DFT results

formula & symmetry & case & method & remark & E_form [eV] \\
\hline
I & P2/c & neutral H interstitial defect, vs. pure elements, 32 atoms/cell & rVV10 & - & 0.81 \\
CdPb3SeTe3 & Pmmm & neutral Pb-on-Te antisite (site 1 of 2), vs. pure elements, 32 atoms/cell & SevenNet-0 (machine-learned potential) & - & 1.15 \\
PbSnSe2 & P-1 & neutral Pb-on-Sn antisite (site 1 of 2), 24-atom cell, from the pure elements & hybrid DFT (HSE06) & doubtful: it includes the strain energy of another functional's geometry & -0.36 \\
Ag11CuSn3Sb & Pmm2 & neutral Sn vacancy (next to 12 Ag), 32-atom cell, from the pure elements & vdW-DF2 & doubtful: it includes the strain energy of another functional's geometry & -0.65 \\
PtAgScO4 & Imma & neutral Ag-site vacancy, vs. pure elements, 28 atoms/cell & hybrid DFT (HSE06) & doubtful: it includes the strain energy of another functional's geometry & 1.85 \\
CoAuIn3 & P3m1 & neutral Co vacancy, 30-atom cell, from the pure elements & DFT (r2SCAN) & - & -0.28 \\
V8Ta3Ti & P3m1 & neutral vanadium-site vacancy (site 2 of 4), vs. pure elements, 36 atoms/cell & hybrid DFT (HSE06) & doubtful: it includes the strain energy of another functional's geometry & 2.39 \\
BaGa3Si & I4mm & neutral Ba interstitial, 45-atom cell, from the pure elements & DFT (LDA) & doubtful: it includes the strain energy of another functional's geometry & 2.61 \\
Pd6CrV & P4/mmm & neutral Cr-site vacancy, vs. pure elements, 32 atoms/cell & DFT (r2SCAN) & doubtful: it includes the strain energy of another functional's geometry & 1.38 \\
La4PtPd3 & Pmm2 & neutral Pd-on-Pt antisite, 32-atom cell, from the pure elements & SOGGA11 & doubtful: it includes the strain energy of another functional's geometry & 0.71 \\
Al2WNb3C2 & P3m1 & neutral Al-site vacancy (next to 6 Al and 6 Nb), vs. pure elements, 32 atoms/cell & hybrid DFT (HSE06) & doubtful: it includes the strain energy of another functional's geometry & 3.44 \\
Al2Ni9Ge & P4/mmm & neutral Ni-site vacancy (site 1 of 4), vs. pure elements, 48 atoms/cell & PET-OMat-S (machine-learned potential) & - & 1.08 \\
LiPd2 & Fd-3m & neutral Pd vacancy, 24-atom cell, Li-rich & LAK & doubtful: it includes the strain energy of another functional's geometry & -0.54 \\
Rh3NbTi2 & P4/mmm & neutral Rh-site vacancy (14-fold site), vs. pure elements, 24 atoms/cell & rMS-RPBEl & doubtful: it includes the strain energy of another functional's geometry & 2.29 \\
Co5Ni2Ge4 & P3m1 & neutral Co-on-Ni antisite (14-fold site), 33-atom cell, from the pure elements & DFT (r2SCAN) & - & 0.40 \\
Zr6PtGe2 & P31m & neutral Pt-on-Ge antisite, 27-atom cell, from the pure elements & rev-vdW-DF2 & doubtful: it includes the strain energy of another functional's geometry & 0.46 \\